{"formula": "low-density non-crystalline InGaZnO4 (mass density 4.75 g/cm³)", "case": "O atom (bonded to 1 In, 1 Ga and 1 Zn; 3.99 Å from the defect) at an O vacancy (charge +2; the missing O was bonded to 1 In and 2 Ga; nearest metals In at 2.5 Å, Ga at 2.6 Å, Ga at 2.8 Å, Zn at 3.3 Å and Zn at 3.3 Å)", "xc": "r2SCAN", "remark": "such values missed their lab check; a learned potential made the glass", "quadrupole coupling C_Q of ¹⁷O [MHz]": 5.13, "field-gradient asymmetry η": 0.47}